DFT results

Calculations on Ge2Pd3PtSi2 (Pm) (under 6 GPa) with r2SCAN yield an electronic density of states near the Fermi level (within about 0.2 eV) of 0.223 states/eV per atom.
Calculations on europium iron oxide (Eu2FeO3) (C2/c) with PBE+U yield a net magnetization of 3.00 Bohr magnetons per atom.
Calculations on cadmium tin oxide (CdSnO2) (P4mm) (keeping the MgSnO2 lattice) with PBE+D3(BJ) yield a calculated Eg^dir of 0.937 eV.
With GW (G0W0 from PBE), we obtain for B2 ClRb (+1% (111) biaxial strain) a calculated Eg^dir of 7.577 eV. Experimentally, unstrained ClRb (NaCl structure, Fm-3m) has a band gap of 8.5 eV.